Computed values

r²SCAN predicts that cubic Y$_6$Al$_2$O in Fm-3m, cubic has a formation energy from the elements of -0.86 eV atom⁻¹.